DFT results

Calculations on tetrakis(dimethylamido)hafnium adsorbed on a full inhibitor layer of benzenethiol (bound by PhSH → C6H5* + S* + ½ H2; 2.0 per nm²), less one molecule per cell, on W (110), bare (1.48 nm² cell) with transition-state theory on rev-vdW-DF2//r²SCAN+rVV10 (remark: not checked against measurements; with estimated vibrations) yield an Arrhenius activation energy Ea,des for desorption of the intact molecule, T = 250 °C of 1.40 eV, a log10 of the rate constant for non-dissociative desorption in s⁻¹ at 150 °C of 7.0, a log10 of the rate constant for non-dissociative desorption in s⁻¹ at 250 °C of 10.2 and a log10 of the rate constant for non-dissociative desorption in s⁻¹ at 350 °C of 12.3.

With ωB97X-D3(BJ), we obtain for gaseous EtC≡CEt (name: 3-hexyne) a C–H bond length of 1.101 Å, a C-C bond length (min.) of 1.210 Å and a longest bond distance R(C–C) of 1.533 Å.

Calculations on Ge_Si–Naᵢ in alpha-quartz silica [P3₂21, No. 154] (charge +1, atom: Ge with 4 O at 1.73 to 1.76 Å, part of the defect) with r²SCAN ΔSCF (remark: such values missed their lab check) yield a Ge 2p BE shift referenced to the germanium-on-silicon defect with charge 0 of 0.96 eV, an initial-state contribution to the Ge 2p core-level shift relative to substitutional Ge on the Si site in charge state 0 of 0.98 eV and a final-state contribution to the Ge 2p core-level shift relative to Ge on the Si site in charge state 0 of -0.02 eV.

With r²SCAN+rVV10, we obtain for a surface Ru atom (bonded to H and 9 Ru, and to C of the adsorbate; 0.1 Å above the adsorbate-free surface's top heavy atom) beside the adsorbed product of the step RuCp2 → C10H9Ru* + H* (RuCp2 dissociates at a C-H bond of a ring) on bare Ru(0001) (coverage 0.99 per nm²) (remark: the product may have lower forms) a bond length d(Ru-H) of 1.87 Å, a minimum Ru–Ru bond length of 2.66 Å, a longest Ru–Ru bond of 2.74 Å and a surface–adsorbate Ru–C bond length of 2.07 Å.

With HSE06, we obtain for an O dangling bond (backed by one Si) with added OH near the interface of SiO2 on Si(001) (4.0 Å into the amorphous SiO2 from interface 1) (remark: one site in one model; the site was built around H, so may be tight; a lower structure may be missing; not checked against measurements) a binding energy (positive if bound) relative to a free OH radical (Fermi level at the VBM of Si) of 1.35 eV, a binding energy (positive if bound) relative to a free OH radical (Fermi level at mid-gap of Si) of 0.78 eV and a binding energy (positive if bound) relative to a free OH radical (Fermi level at the CBM of Si) of 0.22 eV.

Calculations on non-crystalline HfN (melt-quenched) with r²SCAN on PBEsol geometries (remark: a learned potential made the glass) yield a density of states at the Fermi energy N(EF) of 0.27 states/(eV atom) and an energy above the Fm-3m crystal of 0.441 eV/atom.

With r2SCAN, we obtain for an In atom (neighbours O at 2.10, 2.11, 2.12, 2.15 and 2.21 Å; nearest metal Ga at 3.00 Å; 2.42 Å from the defect) at an O vacancy (charge +1; the missing O was bonded to 2 In and 2 Zn; nearest metals In at 2.1 Å, Zn at 2.4 Å, In at 2.4 Å, Zn at 2.8 Å and Zn at 3.8 Å) in non-crystalline InGaZnO₄ (remark: not checked against measurements; a learned potential made the glass; it may ionize in a larger cell; this method's Ga and In couplings were 30 to 70% too small in two measured radicals; the isotropic part lacks core polarization; this form is never the stable one in HSE06) an a_iso(¹¹⁵In) of 192 MHz, a principal value of A(¹¹⁵In) with the smallest magnitude of 188 MHz, a principal value of A(¹¹⁵In) with the second-largest magnitude of 189 MHz and a ¹¹⁵In HFCC (largest-magnitude principal component) of 198 MHz.

Calculations on Ga_In–V_In in bixbyite indium oxide (charge 0, spin 1/2, on the In site with 6 O at a mean 2.19 Å and the In site with 6 O at a mean 2.19 Å, about C1 symmetry, nucleus: Ga with 5 O at 1.88 to 2.12 Å, part of the defect, 3.3 Å from the atom with the most spin) with HSE06 (remark: the isotropic part lacks core polarization) yield a principal value of A(⁶⁹Ga) closest to zero of -0.93 MHz, a gallium-69 hyperfine parameter along the principal axis of second-strongest coupling of -1.82 MHz and a principal value of A(⁶⁹Ga) with the greatest magnitude of -1.83 MHz.

With PBEsol + Boltzmann transport, we obtain for OsAl [Pm-3m] (remark: the same calculation in r2SCAN missed its lab check) a ρph(295 K) of 6.17 μΩ cm, a ρph(373 K) of 7.94 μΩ cm and a ρph(673 K) of 14.6 μΩ cm.

Calculations on the gas-phase dissociative ionization e⁻ + ZnEt(OiPr) → ZnEt + OiPr⁺ (rearranged) + 2 e⁻ with ωB97M-V//ωB97X-D3(BJ) (remark: not checked against measurements) yield a thermodynamic threshold (T = 0 K) of 9.31 eV.

Calculations on the reaction MoCl5 → MoCl4* + Cl* at a full inhibitor layer of acetic acid (bound by AcOH → C2H3O2* + ½ H2; 6.8 per nm²) on Co (0001), bare (1.47 nm² cell) with optB88-vdW//r²SCAN+rVV10 (remark: not checked against measurements; a product has no bond to the surface, and might desorb; the inhibitors move aside, over an unknown barrier) yield a reaction energy to the adsorbed products, relative to the separated reactants of -0.70 eV.

Calculations on the intrinsic stacking fault on (111) in Pb [Fm-3m] with LDA on r²SCAN geometries yield a fault energy per unit area of 49.2 mJ/m².

With rev-vdW-DF2, we obtain for the reaction Ti(CH3)2Cp2* → Ti(CH2)(CH3)Cp2* + H* on Si-terminated TiSi(210) (axes b < c < a) (remark: the barrier may be too low, as DFT didn't follow the whole path) a C-H bond length in the transition state (breaking bond) of 1.77 Å, a magnitude of the imaginary frequency at the transition state in the rigid-slab approximation of 798 cm^-1, a Bader charge on the adsorbate in the transition state (net) of -0.65 e and a zero-point energy correction to the forward activation energy of -0.19 eV.

With rev-vdW-DF2, we obtain for gaseous Mo(C12H18)(CO)3 (C12H18 has SMILES Cc1c(C)c(C)c(C)c(C)c1C) (from the crystal with space group Pbca, 8 formula units per primitive cell, hypothetical packing copied from the Cr analogue) a molecular dipole moment of 7.92 D and an average molybdenum–carbon bond length of 2.239 Å.

Calculations on an H atom (neighbours Ga at 1.74 Å (which has 3 O), In at 1.90 Å (5 O); nearest O at 2.46 and 2.52 Å) at an O vacancy holding one H (charge +1; as H on metal; the missing O was bonded to 1 In and 2 Ga; nearest metals Ga at 1.9 Å, In at 2.0 Å, Ga at 2.9 Å, In at 3.1 Å and Zn at 3.3 Å) in amorphous oxide with a metal composition of In:Ga:Zn = 1:2:1 with LAK on r²SCAN geometries (remark: such values missed their lab check, which had only other elements; a learned potential made the glass; includes a lasting rearrangement of the glass) yield a ²H NMR quadrupolar coupling parameter C_Q of 0.077 MHz and an asymmetry parameter of the nuclear quadrupole interaction of 0.02.

Calculations on substitutional Pd on the Mo site in freestanding 2H-MoS₂ monolayer with r²SCAN+rVV10 (remark: not checked against measurements) yield a neutral formation energy relative to fcc Pd and bcc Mo of 5.18 eV.